Calculated properties

According to r2SCAN, Cr2Mo3Nb3 (space group Immm) (in the Nb3W2Mo3 lattice) has a mean distance to the nearest neighbour of 2.672 Å and a mean distance from the Cr site to its 14 nearest neighbours of 2.896 Å.
At the r2SCAN+SOC level, Pt3RuSi4Zr2 (space group P-4m2) (at 15 GPa) shows a density of states within about 0.2 eV of the Fermi level of 0.307 states/eV per atom.
At the r2SCAN level, N5Zr4 (space group I4/m) shows a density of states within about 0.2 eV of the Fermi level of 0.190 states/eV per atom.
At the HSE06 level, Al5Sr2Zn3 (space group P-4m2) (ε_biax = -1.5% in the (110) plane) (remark: doubtful) shows a density of states within about 0.2 eV of the Fermi level of 0.300 states/eV per atom.
At the HSE06 level, As2GeTe4 (space group R-3m) (uniaxially strained by -1% along [11-20]) shows a calculated band gap of 0.33 eV.
At the HSE06+D3(BJ) level, HfTaS2Se2 (space group C2/m) (-2.25% biaxial strain in the (100) plane, other dimensions held) shows a density of states within about 0.2 eV of the Fermi level of 0.238 states/eV per atom.
According to optB88-vdW, ordered Ga0.875Al0.125Se (space group P3m1) (remark: doubtful: it includes the strain energy of another functional's geometry) has a formation energy of -0.60 eV per atom.
According to r2SCAN-L, Cu4NbRu2Ta (space group Pmm2) (remark: doubtful: it includes the strain energy of another functional's geometry) has a formation energy of 0.01 eV per atom.
According to vdW-DF3-opt2, AgCuHfSn4Zr (space group Pmm2) has a calculated band gap of 0.00 eV.
According to r2SCAN, O6Ta2Zn (space group C2) (ε_biax = -1.2% in the (001) plane) (remark: doubtful) has a mean electron effective mass of 1.05 electron masses.
According to BEEF-vdW, AuCuIn2Si4 (space group P3m1) has a formation energy of 0.36 eV per atom.
According to r2SCAN, Al2NiSc (space group Cmcm) has a reflectance at 589 nm of 54.36 %, a refractive index at 589 nm of 2.908, an extinction coefficient at 589 nm of 3.196, a refractive index at 193 nm of 1.334 and an extinction coefficient at 193 nm of 2.405.
At the PBEsol level, GaGe2Ru3 (space group P-6m2) shows a volume of 16.4 Å³ per atom.
According to r2SCAN+rVV10, Ag2CuLi3 (space group Amm2) (ε_biax = -2% in the (001) plane) has a volume of 14.7 Å³ per atom.
At the HSE12s level, Ba2FePbO6 (space group Fm-3m) (at 6 GPa) (remark: not the ground state) shows a largest spin moment on one atom of 3.884 μB.
At the PBEsol level, C2LiS2 (space group C2/m) shows a bulk modulus of 19 GPa.